formula  space group  system  theory  remark  surface energy [J/m2]  observed
SbTe3  P-3m1  (01-11) surface  r²SCAN+rVV10  -  0.30  -
Ti$_5$LaSr$_3$NaO$_{15}$  I-42m  (1 1 0) slab  DFT-r2SCAN  -  1.21  -
CaSrBaH$_4$F$_2$  I4mm  (1 0 2) slab  DFT-r2SCAN  -  0.39  -
GaSi$_{23}$  Pm-3n  (2 1 0) slab  DFT-r2SCAN  perhaps lowered by a distortion  1.07  -
Ta$_8$C$_5$  P6$_3$mc  (10-11) slab  DFT-r2SCAN  -  2.76  -
ZnV$_4$Si$_7$  C2/c  (1 1 0) slab  DFT-r2SCAN  -  1.96  -
Sn$_3$Be$_{19}$Ge$_{20}$P$_{38}$  P2  (1 1 -1) slab  DFT-r2SCAN  -  1.05  -
Tl5Cu4Sc10Se4S16  P2/m  (001) surface  r²SCAN+rVV10  -  0.24  -
TiRb$_2$Si$_3$O$_9$  P6$_3$/m  (10-10) slab, different surface termination  DFT-r2SCAN  may be polar  2.07  -
Ca5Al2  Ibam  (121) surface  DFT-r2SCAN  -  0.52  -
CHA-type silicon dioxide  -  (0001) slab  r²SCAN+rVV10  -  0.68  SiO2 (phase not stated): mean surface energy 0.287 J/m²
BiAg$_2$BrClF$_3$  P-1  (0 0 1) slab  DFT-r2SCAN  -  0.17  -
Na3LuF6  Ia-3  (110) surface  DFT-r2SCAN  -  0.60  -
TiPt5Si  P4/mmm  (113) surface  DFT-r2SCAN  -  1.93  -
In$_2$Tl$_2$PtPd$_3$CaBa  Pm  (1 0 0) slab  DFT-PBEsol  -  0.74  -
Pa5N7Te3  P4/nmm  (001) surface  DFT-r2SCAN  -  0.13  -
Al$_3$Zr$_5$C  P6$_3$/mcm  (0001) slab  DFT-r2SCAN  -  1.93  -
SnPbPt$_2$Ti$_2$  P-4m2  (1 0 1) slab  r²SCAN+rVV10  -  1.75  -
Co$_4$Si$_3$P  R3  (3-1-21) slab, without spin polarization  DFT-r2SCAN  -  1.52  -
FeNi6Si  Fm-3m  (100) surface  DFT-r2SCAN  -  2.52  -
MoWMg$_2$N$_4$  P-6m2  (11-24) slab  DFT-r2SCAN  -  3.14  -
TiGe23N32  P-43m  (210) surface  DFT-r2SCAN  may be polar  2.09  -
MgCu2-type Zn$_2$Zr  -  (1 0 0) slab  DFT-r2SCAN  -  1.80  -
Cu$_{47}$PdGe$_6$  P1  (1 0 -1) slab  DFT-r2SCAN  -  1.40  -